DFT results

Calculations on LaAlTe2 (space group Pm) (-2.4% uniaxial strain along [001]) with hybrid DFT (HSE06) yield a calculated smallest direct gap of 0.856 eV, an energy relative to the unstrained cell of 5.241 meV/atom and a uniaxial stress, positive in tension of -2.466 GPa.
With GW (G₀W₀@HSE06), we obtain for Rb2HgSe (space group Fm-3m) (on the lattice of Cs2HgSe) a calculated smallest direct gap of 2.848 eV.
With DFT-PBEsol, we obtain for rhombohedral MgPbSSe (space group R3m) a calculated smallest direct gap of 1.044 eV.
Calculations on orthorhombic GaO4Ta (space group Cmmm) (+3% uniaxial deformation along [100], cell otherwise fixed) with AK13 yield a calculated smallest direct gap of 2.575 eV.
Calculations on tetragonal AlGaN2 (space group P4/nmm) (at 4 GPa) with hybrid DFT (HSE06) yield a calculated smallest direct gap of 3.809 eV.
With r2SCAN+D4, we obtain for orthorhombic BrCsF2 (space group Pnnm) (at 8 GPa) a calculated smallest direct gap of 3.803 eV.
With optPBE-vdW, we obtain for tetragonal MgSe3Zn2 (space group I-4m2) (biaxially strained by -3% in the (001) plane, cell otherwise fixed) a calculated smallest direct gap of 1.712 eV.
With r2SCAN50+SOC, we obtain for M-type LuTaO4 (space group C2/c) (-0.8% biaxial strain in the (001) plane) a calculated smallest direct gap of 9.254 eV.
With WC, we obtain for orthorhombic GaInN4Sc2 (space group Amm2) a calculated smallest direct gap of 1.957 eV.
Calculations on orthorhombic Al3As4In (space group Amm2) with DFT (LDA) yield a calculated smallest direct gap of 1.199 eV.
Calculations on orthorhombic Ca4NPTe (space group Cmcm) (fixed Ca4NAsTe cell) with hybrid DFT (HSE06) yield a calculated smallest direct gap of 1.894 eV.
Calculations on hexagonal At3CaRb (space group P6_3/mmc) (fixed CsCaAt3 cell) with hybrid DFT (HSE06) yield a calculated smallest direct gap of 3.306 eV.